First-principles data

Q: What does LDA give for Ba3Bi2S7 (space group I4/mmm) (remark: doubtful: it includes the strain energy of another functional's geometry)?
A: The formation energy from the elements is -1.28 eV/atom.

Task: estimate the HSE06+D3 result for tantalum selenide (Ta2Se5) (space group Pmmn, orthorhombic) ((001) in-plane biaxial strain of -3%).
Answer: average volume per atom 32.0 Å³ per atom

Task: estimate the PET-OMat-S (machine-learned potential) result for SnCd5S5Se (space group Pm, monoclinic) (remark: without LO-TO splitting).
Answer: highest-frequency Γ mode without LO–TO splitting 239 cm⁻¹

Q: What does GGA-PBEsol give for calcium magnesium zinc selenide (CaMgZn2Se4) (space group Pm, monoclinic)?
A: The ΔE vs. Amm2 order is -19.09 meV atom⁻¹.

Q: What does HSE give for TiNb2Ru4Al (space group R-3m) (-2% biaxial strain in the (0001) plane)?
A: The N(E) within ~0.2 eV of E_F is 0.198 states/eV per atom, the strain-induced change in total energy is 17.09 meV atom⁻¹ and the mean in-plane normal stress in the tension-positive convention is -9.691 GPa.

Task: estimate the HSE result for cobalt copper arsenide (CoCuAs) (space group P4/nmm, tetragonal) (remark: doubtful: it includes the strain energy of another functional's geometry).
Answer: formation energy from the elements -0.12 eV/atom

Q: What does WC give for MoCo2Ti (space group I-4m2) (at 10 GPa) (remark: doubtful: it includes the strain energy of another functional's geometry)?
A: The enthalpy difference with respect to the I4/mmm structure is 66.85 meV atom⁻¹.

Q: What does SCAN+rVV10 give for ordered Cr3Sn0.5Si0.5 (space group P-3, trigonal) (remark: doubtful: it includes the strain energy of another functional's geometry)?
A: The ΔE vs. Pm-3 order is -2.900 meV atom⁻¹.

Q: What does rSCAN give for NaCl-type yttrium monoselenide?
A: The theoretical E_gap is 0.00 eV.
Experiment gives it a band gap of 0 eV (a metal, no gap).

Task: estimate the PET-OMat-S (machine-learned potential) result for strontium magnesium telluride (SrMg2Te3) (space group P-3m1, trigonal).
Answer: C44 26.76 GPa, ν (Hill average) 0.253, aggregate compressional wave velocity V_P 3.920 km/s, v_t (polycrystal) 2.252 km/s and Θ_D (elastic) 239.2 K

Task: estimate the HSE result for copper tin telluride (Cu2SnTe3) (space group Imm2, orthorhombic) ((010) in-plane biaxial strain of +1.5%).
Answer: strain-induced change in total energy 3.800 meV atom⁻¹ and mean in-plane normal stress in the tension-positive convention 1.370 GPa

Q: What does HSE give for Hg2Be3Se3Te2 (space group Cm) (+1% uniaxial strain along [010])?
A: The average volume per atom is 23.6 Å³ per atom.

Q: What does GGA-PBEsol give for HfTi3MoC5 (space group R3m)?
A: The average volume per atom is 10.4 Å³ per atom.

Task: estimate the HSE result for ordered ZnSe0.125Te0.875 (space group R3m, rhombohedral).
Answer: theoretical smallest direct gap 1.708 eV

Task: estimate the PBE0 result for tetragonal magnesium dihydride.
Answer: theoretical E_gap 5.60 eV

Task: estimate the GGA-PBEsol result for the Ru-Pt-Ni compound RuPt4Ni3 (space group I4/mmm, tetragonal).
Answer: bulk modulus B 264 GPa

Task: estimate the r2SCAN+D3(BJ)-ATM result for NbTe2 (space group P-6m2) (-1% uniaxial strain along [1-100]).
Answer: N(E) within ~0.4 eV of E_F 0.745 states/eV per atom

Q: What does HSE give for zirconium tin sulfide (ZrSnS4) (space group P-4m2, tetragonal) (under uniaxial strain of -3% in the [001] direction)?
A: The theoretical smallest direct gap is 1.891 eV, the strain-induced change in total energy is 3.381 meV atom⁻¹ and the uniaxial stress (+ tensile, − compressive) is -1.443 GPa.

Q: What does LDA give for the Nb-W compound NbW7 (space group P4/mmm, tetragonal) (pressurized to 16 GPa)?
A: The N(E) within ~0.2 eV of E_F is 0.377 states/eV per atom.

Task: estimate the r²SCAN result for TaNbAl6 (space group Amm2).
Answer: N(E) within ~0.4 eV of E_F 0.149 states/eV per atom and ΔE vs. P4/mmm order -0.182 meV atom⁻¹

Q: What does HSE give for ordered Hf2Zr0.5Ti0.5N2O3 (space group Cm, monoclinic)?
A: The theoretical smallest direct gap is 3.697 eV and the median of the optical transition energies is 8.383 eV.

Task: estimate the sX-LDA result for LiTaRhTl (space group F-43m).
Answer: theoretical E_gap 1.13 eV

Q: What does r²SCAN give for the Ti-Rh compound TiRh (space group P4/mmm, tetragonal) (under uniaxial strain of +3% in the [001] direction)?
A: The Fermi velocity averaged over the Fermi surface is 3.728 10⁵ m/s, the strain-induced change in total energy is 6.491 meV atom⁻¹ and the uniaxial stress (+ tensile, − compressive) is 5.452 GPa.

Task: estimate the SCAN+rVV10 result for the Rh-Pd compound RhPd8 (space group I4/mmm, tetragonal).
Answer: N(E) within ~0.2 eV of E_F 2.073 states/eV per atom